PBE0-D3(BJ)/SMD//B3LYP-D4 gives Y-O bond breaking by HCl(aq) in Y2O3 modeled as an YCl2(H2O)-OY(OH)2(H2O) cluster (3 further explicit waters, etchant at 1 mol/L, its parts already together, an alternative to the lowest path found, a path on which the metal first binds the new group) (remark: this method missed its lab check; the metal has fewer neighbors than in many solids, so may react far more easily than its film; the metal may hold too few waters; ωB97M-V's barriers on metals are below measured ones; forms with a further bridge, which can be much lower, were left out) a Gibbs energy barrier at 25 °C (largest rise from the reactants or any minimum reached first) of 52.3 kJ/mol.